First-principles data

Ta2InC (space group R3m) was studied in RPA@r²SCAN, where its heat of formation equals -0.48 eV per atom.

Within HSE, Li3CrMo2O6 (space group C2/m, #12) (remark: not the ground state; doubtful: it includes the strain energy of another functional's geometry) is found to have a heat of formation of -2.01 eV per atom.

Within GGA-PBEsol, ScTiNO2 (space group I212121) is found to have a heat of formation of -2.70 eV per atom.

Within SevenNet-0 (machine-learned potential), WMoRuPt (space group Ama2) is found to have a heat of formation of -0.20 eV per atom.

Ca2SnI6 (space group C2/m, #12) was studied in rVV10, where its heat of formation equals -1.62 eV per atom.

Within BLYP, La2PtGa3 (space group Imm2) (remark: doubtful: it includes the strain energy of another functional's geometry) is found to have a heat of formation of -0.81 eV per atom.

ordered Ba0.5Sr0.5F (space group R-3m, #166) was studied in BLYP, where its heat of formation equals -3.10 eV per atom.

YHfRuAg (space group P4mm, #99) was studied in r²SCAN, where its heat of formation equals -0.41 eV per atom.